Compound & Space group & Case & Theory & Surface energy per unit area [J m⁻²] \\
\hline
AlCu$_{3}$Ni & R3m, No. 160 & (11-20) slab, thickness t = 7.8 Å & DFT (PBEsol) & 1.68 \\